DFT results

Task: estimate the WC result for Pd3In in Pm-3m.
Answer: electronic density of states near the Fermi level (within about 0.4 eV) 0.785 states/eV per atom

Q: What does LDA give for an In_{Si} center in B2 cobalt monosilicide (substituted fraction x = 1/16)?
A: The electronic density of states near the Fermi level (within about 0.4 eV) is 0.575 states/eV per atom, the total spin magnetic moment of the cell is 0.000 Bohr magnetons and the highest spin moment of any atom is 0.000 Bohr magnetons.